Computed values

| Crystal | Space group | Functional | Shear modulus [GPa] | Young's modulus [GPa] |
|---|---|---|---|---|
| CaVO3 | P-1 | r2SCAN+U | 58 | 153 |
| Mo2CuO7 | P2/c | r2SCAN+U | 18 | 46 |